La$_5$Si$_4$ (space group Pnma, No. 62) | r²SCAN | mass per unit volume: 5.25 g/cm3 | decomposition energy (negative if stable): 9 meV/atom | E$_{coh}$ per atom: 5.02 eV/atom | electronic DOS g(E$_F$): 0.35 per eV per atom; vs measured: La5Si4 (P41212): density 5.372 g/cm³ (X-ray)
AgInZrS4 (space group P4122) | r2SCAN+rVV10 | mass per unit volume: 4.68 g/cm3 | decomposition energy (negative if stable): 7 meV/atom | E$_{coh}$ per atom: 4.51 eV/atom
Mo$_2$Re$_3$O$_2$N$_8$H$_5$ (space group Cm, No. 8) | r2SCAN+rVV10 | mass per unit volume: 8.23 g/cm3 | decomposition energy (negative if stable): -17 meV/atom | E$_{coh}$ per atom: 5.19 eV/atom
Ge$_4$TeSe$_3$ (space group P6$_3$mc, No. 186) | r2SCAN+rVV10 | mass per unit volume: 5.44 g/cm3 | decomposition energy (negative if stable): 6 meV/atom | E$_{coh}$ per atom: 3.55 eV/atom
Si$_7$O$_4$N$_6$ (space group Cmc2$_1$, No. 36) | r²SCAN | mass per unit volume: 2.72 g/cm3 | E$_{coh}$ per atom: 6.09 eV/atom
K$_3$Ir$_9$In$_3$Sn$_8$ (space group P3m1, No. 156) | r2SCAN+rVV10 | mass per unit volume: 9.29 g/cm3 | decomposition energy (negative if stable): 147 meV/atom | E$_{coh}$ per atom: 4.78 eV/atom | electronic DOS g(E$_F$): 0.43 per eV per atom
MgZn2Al6O12 (space group P-3m1) | r²SCAN | mass per unit volume: 4.27 g/cm3 | E$_{coh}$ per atom: 5.89 eV/atom
Ac$_2$MgSiN$_4$ (space group P3$_1$21, No. 152) | r²SCAN | mass per unit volume: 7.38 g/cm3 | decomposition energy (negative if stable): -45 meV/atom | E$_{coh}$ per atom: 5.48 eV/atom
BiHf$_{16}$Ti$_5$O$_{44}$ (space group P1, No. 1) | r²SCAN | mass per unit volume: 9.12 g/cm3 | decomposition energy (negative if stable): 46 meV/atom | E$_{coh}$ per atom: 7.35 eV/atom
Hf$_3$ZrCN$_3$ (space group Pm$\bar{3}$m, No. 221) | r²SCAN | mass per unit volume: 11.85 g/cm3 | decomposition energy (negative if stable): 25 meV/atom | E$_{coh}$ per atom: 7.59 eV/atom | electronic DOS g(E$_F$): 0.27 per eV per atom
FePtSi (space group Pnma, No. 62) | r²SCAN | mass per unit volume: 11.24 g/cm3 | decomposition energy (negative if stable): 83 meV/atom | E$_{coh}$ per atom: 5.43 eV/atom | electronic DOS g(E$_F$): 0.31 per eV per atom
LaC$_9$ (space group P$\bar{6}$2m, No. 189) | r2SCAN+rVV10 | mass per unit volume: 3.65 g/cm3 | decomposition energy (negative if stable): 33 meV/atom | E$_{coh}$ per atom: 7.45 eV/atom | electronic DOS g(E$_F$): 0.17 per eV per atom
Ni$_2$Ga$_3$ (space group P$\bar{4}$c2, No. 116) | r²SCAN | mass per unit volume: 7.84 g/cm3 | decomposition energy (negative if stable): 207 meV/atom | E$_{coh}$ per atom: 3.78 eV/atom | electronic DOS g(E$_F$): 0.43 per eV per atom
NaLi$_2$Ga$_2$O$_3$(BO$_3$) (space group Cmc2$_1$, No. 36) | r2SCAN+rVV10 | mass per unit volume: 3.69 g/cm3 | decomposition energy (negative if stable): 29 meV/atom | E$_{coh}$ per atom: 5.11 eV/atom
LaPdSe (space group P4/nmm, No. 129) | r²SCAN | mass per unit volume: 7.32 g/cm3 | decomposition energy (negative if stable): 190 meV/atom | E$_{coh}$ per atom: 5.00 eV/atom | electronic DOS g(E$_F$): 0.21 per eV per atom
AuInTe$_2$ (space group P$\bar{4}$m2, No. 115) | r²SCAN | mass per unit volume: 7.05 g/cm3 | decomposition energy (negative if stable): 44 meV/atom | E$_{coh}$ per atom: 2.88 eV/atom | electronic DOS g(E$_F$): 0.01 per eV per atom
Ba$_4$Sr$_{12}$LaAsS$_{16}$ (space group I4/m, No. 87) | r2SCAN+rVV10 | mass per unit volume: 3.96 g/cm3 | decomposition energy (negative if stable): 28 meV/atom | E$_{coh}$ per atom: 5.02 eV/atom
HfSnO$_3$ (space group P2$_1$/c, No. 14) | r²SCAN | mass per unit volume: 8.13 g/cm3 | decomposition energy (negative if stable): 41 meV/atom | E$_{coh}$ per atom: 6.43 eV/atom
ScNi$_3$ (space group Cmcm, No. 63) | r²SCAN | mass per unit volume: 7.17 g/cm3 | decomposition energy (negative if stable): 24 meV/atom | E$_{coh}$ per atom: 4.87 eV/atom | electronic DOS g(E$_F$): 0.78 per eV per atom
BaReAsO$_7$ (space group P2$_1$, No. 4) | r²SCAN | mass per unit volume: 5.37 g/cm3 | decomposition energy (negative if stable): 20 meV/atom | E$_{coh}$ per atom: 5.29 eV/atom
Hf$_3$GeSi$_5$ (space group Cmcm, No. 63) | r²SCAN | mass per unit volume: 8.39 g/cm3 | electronic DOS g(E$_F$): 0.23 per eV per atom
GdAl$_{23}$Ge$_6$O$_{48}$ (space group Pm, No. 6) | PBE0 | mass per unit volume: 4.24 g/cm3 | decomposition energy (negative if stable): 34 meV/atom
monoclinic lanthanum tantalate | r²SCAN | mass per unit volume: 7.78 g/cm3 | decomposition energy (negative if stable): -54 meV/atom | E$_{coh}$ per atom: 7.40 eV/atom
Mg$_3$In$_2$Si$_3$O$_{12}$ (space group Pnma, No. 62) | PBEsol | mass per unit volume: 4.16 g/cm3 | decomposition energy (negative if stable): 19 meV/atom